First-principles data

1. LiLaTe2 in R-3m: PET-MAD-S 1.6 (machine-learned potential) bulk modulus 32 GPa
2. Pt2Zr in I4/mmm, No. 139: PET-OMat-S (machine-learned potential) bulk modulus 180 GPa
3. Ti2WAl3 in Cmmm: PET-MAD-S 1.6 (machine-learned potential) bulk modulus 128 GPa
4. MgK2GeO4 in I-4, No. 82: SevenNet-l3i5 (machine-learned potential) bulk modulus 55 GPa